Computed values

| Compound | Space group | System | Functional | Result | expt. |
|---|---|---|---|---|---|
| WRu3 | Pm-3m | 99Ru Mössbauer spectrum | r²SCAN | ruthenium isomer shift referenced to metallic ruthenium 0.04 mm/s; Ru Mössbauer quadrupole coupling constant e²qQ 0.06 mm/s; electric field gradient Vzz at Ru 0.74 ×10²¹ V/m²; asymmetry parameter η of the Ru EFG tensor 0.00 | - |
| ClH₂O₂Yb | P2₁/m | - | r2SCAN+rVV10 | n(H 1s) per atom summed over filled states 0.3; centroid of the occupied H 1s PDOS (E_VBM = 0) -5.70 eV; n(Cl 3p) per atom summed over filled states 5.5; centroid of the occupied Cl 3p PDOS (E_VBM = 0) -1.43 eV | - |
| Br₅CsLiSc | C2/c | - | r2SCAN+rVV10 | theoretical bandgap energy 3.31 eV | - |
| CuMgP2O7 | P-1 | - | r²SCAN | volume 11.3 A^3/atom | - |
| Ga₂InRh₅Y₂ | P4/mbm | - | r²SCAN | volume 17.1 A^3/atom | - |
| F₈RaSc₂ | C2/m | - | r²SCAN | splitting of the top two valence bands 0.30 eV | - |
| CaS₄Y₄ | C2/m | - | r²SCAN | Fermi-level density of states 0.53 per eV per atom | - |
| FeMg₂O₃ | Cm | - | r2SCAN+U | elastic stiffness constant C46 -3.9 GPa | - |
| LiPuS2 | R-3m | - | HSE | theoretical Eg (direct) 2.08 eV | - |
| neptunium tetrachloride | I4₁/amd | - | r2SCAN+rVV10 | ρ_calc 4.92 g/cm3 | density = 4.92 g/cm³ (ThCl4 type, body-centred tetragonal, X-ray density, X-ray diffraction) |
| Ga₄Y₃Zn₄ | Immm | - | r²SCAN | interband imaginary permittivity ε″ at 3 eV 14; interband imaginary permittivity ε″ at 5 eV 9.3 | - |
| Ga₂S₂Te | I4₁md | - | r2SCAN+rVV10 | elastic stiffness constant C11 69.5 GPa; elastic stiffness constant C12 14.3 GPa; elastic stiffness constant C13 16.4 GPa; elastic stiffness constant C33 61.1 GPa; elastic stiffness constant C44 25.5 GPa; elastic stiffness constant C66 18.3 GPa | - |